DFT results

PBEsol on HSE06 geometries gives Fe on Ti's site in anatase TiO2 (I41/amd) (charge +2, spin 2, about Cs symmetry, nucleus: Ti with 6 O at 1.89 to 2.03 Å, 3.02 Å from the atom with the most spin) (remark: not checked against measurements; a lower, rearranged state exists; the sign means little, as η is near 1) a nuclear quadrupole coupling constant C_Q of ⁴⁷Ti of -7.53 MHz.